Computed values

DFT-r2SCAN predicts that CaAu4Sn5 in Immm has a unscreened plasma energy of free electrons of 4.36 eV, a least unscreened plasma energy over polarisations of 3.41 eV, a lowest plasmon of 12.10 eV, a plasmonic quality −ε1/ε2 at 633 nm of 0.48, a sunlight absorbed by an opaque piece of 34 % and a daylight through a 10 nm film of 25 %.
DFT-r2SCAN predicts that NiSc2Sn6 in Cmmm has a unscreened plasma energy of free electrons of 4.39 eV, a least unscreened plasma energy over polarisations of 2.96 eV, a lowest plasmon of 14.37 eV, a plasmonic quality −ε1/ε2 at 633 nm of 0.17, a sunlight absorbed by an opaque piece of 37 % and a daylight through a 10 nm film of 17 %.
DFT-r2SCAN gives Ca2ZnGa3 in Fmmm a unscreened plasma energy of free electrons of 4.35 eV, a least unscreened plasma energy over polarisations of 3.56 eV, a lowest plasmon of 13.05 eV, a sunlight absorbed by an opaque piece of 37 %, a daylight through a 10 nm film of 22 % and a width of hyperbolic range of 0.34 eV.
DFT-r2SCAN gives Cu6SnZn2 in C2/m a unscreened plasma energy of free electrons of 7.88 eV, a least unscreened plasma energy over polarisations of 7.44 eV, a lowest plasmon of 12.59 eV, a plasmonic quality −ε1/ε2 at 633 nm of 1.1, a sunlight absorbed by an opaque piece of 23 % and a daylight through a 10 nm film of 27 %.
DFT-r2SCAN gives B2Ba2Pt7Sr in R-3m a unscreened plasma energy of free electrons of 2.91 eV, a least unscreened plasma energy over polarisations of 2.16 eV, a lowest plasmon of 23.40 eV, a plasmonic quality −ε1/ε2 at 633 nm of 0.18, a sunlight absorbed by an opaque piece of 44 % and a daylight through a 10 nm film of 30 %.
DFT-r2SCAN gives AuZn2Ga in P21/m a unscreened plasma energy of free electrons of 7.14 eV, a least unscreened plasma energy over polarisations of 6.55 eV, a lowest plasmon of 12.92 eV, a plasmonic quality −ε1/ε2 at 633 nm of 0.53, a sunlight absorbed by an opaque piece of 26 % and a daylight through a 10 nm film of 15 %.
DFT-r2SCAN predicts that NdPdSn in Pnma has a unscreened plasma energy of free electrons of 3.31 eV, a least unscreened plasma energy over polarisations of 2.96 eV, a lowest plasmon of 13.17 eV, a sunlight absorbed by an opaque piece of 50 %, a daylight through a 10 nm film of 36 % and a width of hyperbolic range of 0.00 eV.
DFT-r2SCAN predicts that CuLaMg in C2/m has a unscreened plasma energy of free electrons of 3.29 eV, a least unscreened plasma energy over polarisations of 2.41 eV, a lowest plasmon of 11.19 eV, a plasmonic quality −ε1/ε2 at 633 nm of 0.35, a sunlight absorbed by an opaque piece of 38 % and a daylight through a 10 nm film of 29 %.
DFT-r2SCAN gives AlHf4Zn3 in Pmm2 a unscreened plasma energy of free electrons of 4.32 eV, a least unscreened plasma energy over polarisations of 2.73 eV, a lowest plasmon of 16.49 eV, a sunlight absorbed by an opaque piece of 46 %, a daylight through a 10 nm film of 37 % and a width of hyperbolic range of 0.00 eV.
DFT-r2SCAN gives Mg2Ir3Sn in Cmmm a unscreened plasma energy of free electrons of 5.71 eV, a least unscreened plasma energy over polarisations of 5.55 eV, a lowest plasmon of 18.37 eV, a plasmonic quality −ε1/ε2 at 633 nm of 0.02, a sunlight absorbed by an opaque piece of 42 % and a daylight through a 10 nm film of 28 %.
DFT-r2SCAN gives Si4Ti2V3 in P21/c a unscreened plasma energy of free electrons of 2.78 eV, a least unscreened plasma energy over polarisations of 2.60 eV, a lowest plasmon of 19.73 eV, a sunlight absorbed by an opaque piece of 45 %, a daylight through a 10 nm film of 27 % and a width of hyperbolic range of 0.00 eV.
DFT-r2SCAN predicts that MgHf2Ga9 in P4/mmm has a unscreened plasma energy of free electrons of 6.19 eV, a least unscreened plasma energy over polarisations of 5.84 eV, a lowest plasmon of 14.54 eV, a plasmonic quality −ε1/ε2 at 633 nm of 0.45, a sunlight absorbed by an opaque piece of 26 % and a daylight through a 10 nm film of 13 %.